* gaseous SiH3(OAc), name: (acetato)silane: ωB97X-D3(BJ) largest H-Si-O angle 156 degrees, O-Si-O angle 53 degrees